Computed values

Compound	Symmetry	Case	Method	Remark	Result
ZrTiSi4	Amm2	+1% biaxial strain in the (001) plane	PET-MAD-S 1.6 (machine-learned potential)	-	strain energy per atom 2.811 meV atom⁻¹; average in-plane normal stress (+ tensile, − compressive) 2.865 GPa
WTi3Se5TeS2	P3m1	+3% shear strain between [1-100] and [0001]	rVV10	doubtful: the cell may not be fully relaxed	strain energy per atom 0.356 meV atom⁻¹; shearing stress (τ) 0.162 GPa
PdSeS	P2_1/c	+2% uniaxial strain along [001], other dimensions held	rev-vdW-DF2	doubtful	strain energy per atom 3.479 meV atom⁻¹
Pt3Sb	I4/mmm	+0.75% shear strain between [100] and [001]	PET-OMAD-S (machine-learned potential)	-	strain energy per atom 0.113 meV atom⁻¹; shearing stress (τ) 0.297 GPa
CdZnSeTe	R3m	-1.6% biaxial strain in the (0001) plane	PET-MAD-S 1.6 (machine-learned potential)	-	strain energy per atom 4.244 meV atom⁻¹; average in-plane normal stress (+ tensile, − compressive) -1.506 GPa
AlB3N4	P-4m2	+3% biaxial strain in the (110) plane, other dimensions held	PET-OMat-S (machine-learned potential)	-	strain energy per atom 27.69 meV atom⁻¹; average in-plane normal stress (+ tensile, − compressive) 20.01 GPa
CdZnO2	P3m1	-0.5% biaxial strain in the (0001) plane	DFT-r2SCAN	-	strain energy per atom 0.357 meV atom⁻¹; average in-plane normal stress (+ tensile, − compressive) -0.710 GPa
HfMn3Fe3Ge6	P2	+2% uniaxial strain along [100]	PET-OMat-S (machine-learned potential)	-	strain energy per atom 3.718 meV atom⁻¹; uniaxial normal stress (compression negative) 4.295 GPa
Ga2TeSe	-	free-standing 2D crystal, +3% biaxial strain in its plane	DFT-PBEsol	-	strain energy per atom 13.46 meV atom⁻¹; mean normal membrane stress (tension positive) 2.130 N/m
WSi3O8	C2	-1% uniaxial strain along [001]	DFT-PBEsol	-	strain energy per atom 0.506 meV atom⁻¹; uniaxial normal stress (compression negative) -0.693 GPa
cubic barium titanate	-	+1% biaxial strain in the (001) plane	DFT-PBE	-	strain energy per atom 2.239 meV atom⁻¹; average in-plane normal stress (+ tensile, − compressive) 2.907 GPa
WMoN2	P3m1	-0.75% biaxial strain in the (0001) plane	DFT-PBE	doubtful	strain energy per atom 2.299 meV atom⁻¹
SnSi3C4	Amm2	-1.6% uniaxial strain along [100]	SevenNet-l3i5 (machine-learned potential)	-	strain energy per atom 2.920 meV atom⁻¹; uniaxial normal stress (compression negative) -4.961 GPa
Ti4Al2CN	P-3m1	-1.5% uniaxial strain along [1-100], other dimensions held	PET-OMAD-S (machine-learned potential)	-	strain energy per atom 2.464 meV atom⁻¹; uniaxial normal stress (compression negative) -4.045 GPa
CoPt3Si8	Cmmm	-1.5% uniaxial strain along [001]	DFT-PBE	doubtful	strain energy per atom 1.371 meV atom⁻¹
lead zirconate	Cmcm	+2.4% uniaxial strain along [100], other dimensions held	PET-OMat-S (machine-learned potential)	-	strain energy per atom 6.247 meV atom⁻¹; uniaxial normal stress (compression negative) 5.572 GPa